Calculated properties

crystal; symmetry; system; method; result; expt.
3C-SiC; -; at a pressure of 9 GPa; PET-OMat-S (machine-learned potential); "average lattice thermal conductivity at 300 K 532.6 W m⁻¹ K⁻¹; average κL at 300 K (isotopically pure) 633.7 W m⁻¹ K⁻¹"; SiC (β (3C), F-43m) at ambient pressure: thermal conductivity 490 W/(m K) (single crystal, 300 K)
cubic ReO₃; -; -0.75% strain applied along the [110] axis; GGA-PBE; Fermi velocity averaged over the Fermi surface 8.706 10⁵ m/s; -
hcp Zn; P6₃/mmc, No. 194; -; GGA-PBEsol; "phonon-limited basal-plane resistivity at 300 K 5.413 micro-ohm cm; c-axis electron-phonon resistivity at 300 K 6.012 micro-ohm cm; e-ph coupling constant 0.425; conduction-electron mean free path at 300 K 17.93 nm"; resistivity 5.9 μΩ cm (hexagonal, single crystal, in the basal plane, 298 K), resistivity 6 μΩ cm (along c, heading says room temperature, text says near 0 C), electron–phonon coupling constant 0.38 (by McMillan's formula, from measured Tc with mu* = 0.13)
ScGaN₂; P3m1, No. 156; fixed ScInN₂ cell; GGA-PBE; "elastic constant C33 144.5 GPa; elastic constant C44 55.05 GPa; Poisson's ratio νH in the Hill approximation 0.218; longitudinal sound velocity vl (polycrystalline) 6.358 km/s; polycrystalline shear wave velocity 3.818 km/s; Debye temperature (elastic) 507.6 K"; -
C15 LaPt2; Fd-3m; -; GGA-PBEsol; B0 165 GPa; -
HfZr₂CN₂; P3m1, No. 156; -; GGA-PBEsol; "elastic constant C33 460.2 GPa; elastic constant C44 199.8 GPa; direction-averaged Drude plasma frequency 7.133 eV; ab-plane unscreened plasma frequency 7.228 eV; c-axis Drude plasma frequency 6.937 eV; bulk resistivity × MFP, directional mean 8.793 10⁻¹⁶ Ω m²"; -
antifluorite Na₂Se; -; -; GGA-PBE; orientationally averaged effective hole mass (harmonic average) 0.766 m0; -
ScS; P6₃/mmc, No. 194; -; GGA-PBEsol; "elastic constant C13 83.84 GPa; elastic constant C33 203.8 GPa; elastic constant C44 93.95 GPa; direction-averaged Drude plasma frequency 4.028 eV; ab-plane unscreened plasma frequency 3.717 eV; c-axis Drude plasma frequency 4.586 eV"; -